Calculated properties

Crystal	System	Theory	Remark	Result
the gas-phase dissociative ionization e⁻ + PH2Et → PHEt⁺ (rearranged) + H + 2 e⁻	-	r2SCAN-D4//ωB97X-D3(BJ)	not checked against measurements	thermochemical threshold Eth(0 K) 11.30 eV
W(110) (clean surface)	reaction [C5H4N]* + HfCp2Me2 → Me* + [C5H4N]Hf(C5H5)2Me* (HfCp2Me2 = bis(cyclopentadienyl)dimethylhafnium) at a full inhibitor layer of pyridine (bound by pyridine → C5H4N* + ½ H2; 4.7 per nm²), 1.48 nm² cell	optB88-vdW//r2SCAN+rVV10	not checked against measurements; a higher saddle may lie on the way; from a constrained structure, not a true saddle	transition-state energy relative to the separated reactants 2.07 eV; activation barrier from the adsorbed state 2.89 eV
gas-phase ligand exchange Ru(CH3)Cp(CO)2 + AlH3 → RuH(CH3)(CO)2 + AlH2Cp	-	ωB97X-D3(BJ)	-	Ru–H internuclear separation for the new bond in the first-listed product 1.54 Å; first-product Mayer bond order for the newly created Ru–H bond 0.92; Hirshfeld partial charge on the Ru atom of the first product 0.38 e; newly formed Al–C bond distance in product 2 2.23 Å; MBO of the newly formed Al–C bond in product 2 1.88; net charge on Al in the second product from Hirshfeld population analysis 0.40 e
gaseous Ni(OH)(acac)	name: (acetylacetonato)(hydroxo)nickel	ωB97M-V without VV10//ωB97X-D3(BJ)	not checked against measurements	α_iso (static, electronic) 15.1 Å3